First-principles data

Lu$_{2}$PbCl$_{2}$ (R$\bar{3}$m) by r2SCAN+D3(BJ) -> lattice constant a 4.134 Å, lattice constant c 27.60 Å, density 7.658 g/cm³, mean distance to the nearest neighbour 2.827 Å, mean spacing of the layers 9.200 Å
La$_{9}$AlSn$_{2}$ (P4/mmm), Sb incorporated on the Sn sublattice, 1/4 substitution by r2SCAN -> lattice constant a 5.018 Å, lattice constant c 15.09 Å, mean distance from the doped site to its 12 nearest neighbours 3.555 Å, change in volume per atom -0.399 %
HfCo3Al2 (P-3m1), Ga substituting for Co (next to 4 Al and 4 Hf), 1 in 18 by PBEsol -> lattice constant a 4.158 Å, lattice constant c 10.25 Å, mean distance from the doped site to its 8 nearest neighbours 2.634 Å, change in volume per atom 1.387 %
In$_{4}$Ga$_{2}$B$_{2}$As$_{7}$N (Cm), middle dopant–dopant configuration by r2SCAN -> lattice constant a 13.82 Å, lattice constant b 7.770 Å, lattice constant c 13.64 Å, shortest distance between the two N atoms 4.853 Å
TbIrSi3 (I4mm), Ni substituting for Ir, 1 in 5 by PBEsol -> lattice constant a 4.132 Å, lattice constant c 9.670 Å, mean distance from the doped site to its 5 nearest neighbours 2.248 Å, change in volume per atom -1.606 %
SrCuTaS$_{4}$ (P2$_{1}$/m) by r2SCAN -> lattice constant a 5.667 Å, lattice constant b 8.628 Å, lattice constant c 7.641 Å, density 4.144 g/cm³, mean distance to the nearest neighbour 2.380 Å, β of the conventional cell 99.02 °
Ag$_{2}$Al (Fmmm) by PBEsol -> lattice constant a 4.597 Å, lattice constant b 4.603 Å, density 8.411 g/cm³, mean distance to the nearest neighbour 2.711 Å, mean distance from Ag to its 14 nearest neighbours 2.940 Å [experimental value: Ag2Al (Mg type (hP2), P63/mmc): density = 8.12 g/cm³]
HfSTe, Lu incorporated on the Hf sublattice (12-fold site) in a sheet, 1/12 substitution by r2SCAN -> lattice constant a 3.767 Å, lattice constant b 6.648 Å, height between the outermost atoms 3.825 Å, mean distance from the doped site to its 2 nearest neighbours 2.653 Å, change in area per atom 0.726 %
Ge$_{4}$Si$_{3}$ (Cm), C incorporated on the Ge sublattice (site 6 of 8), 1/24 substitution by r2SCAN -> lattice constant a 16.97 Å, lattice constant b 3.905 Å, lattice constant c 9.521 Å, mean distance from the doped site to its 4 nearest neighbours 2.063 Å, change in volume per atom -2.900 %
BeTe (F-43m), S substituting for Te, 6.25% S by HSE06 -> lattice constant a 5.582 Å, mean distance from the doped site to its 4 nearest neighbours 2.179 Å, change in volume per atom -2.536 %
δ-HfN, As incorporated on the N sublattice, 1/27 substitution by r2SCAN -> lattice constant a 4.563 Å, mean distance from the doped site to its 6 nearest neighbours 2.471 Å, change in volume per atom 2.516 %
Sc$_{6}$Ga$_{2}$N (Fm$\bar{3}$m), Zn incorporated on the Ga sublattice, 1/8 substitution by r2SCAN -> lattice constant a 8.776 Å, mean distance from the doped site to its 12 nearest neighbours 3.102 Å, change in volume per atom 0.023 %